First-principles data

According to r²SCAN+rVV10, antipolar o-ZrO2 (Pbca) with 6.25% of cation sites occupied by Ge and 6.25% by Ti (no applied stress, one SQS realization with cell contents Zr28Ge2Ti2O64) has a CN_eff(Ge) of 5.3, a mean Ge bond length of 1.918 Å, a CN_eff(Zr) of 6.8, a mean Zr bond length of 2.144 Å, a CN_eff(Ti) of 6.0 and a mean Ti bond length of 2.019 Å.